Computed values

Formula & Symmetry & Case & Method & Density of states within about 0.4 eV of the Fermi level [states/eV per atom] \\
\hline
LaRhGe3 & I4mm & Sb(Ge) (5-fold site), dopant: Sb, 16.7% & rev-vdW-DF2 & 0.346 \\
TaGeSi & P3212 & - & DFT (PBEsol) & 0.308 \\